Simulation summary

1. rutile hafnia in P4_2/mnm: DFT-PBEsol (remark: doubtful: it includes the strain energy of another functional's geometry) energy relative to the Pca21 structure 32.19 meV/atom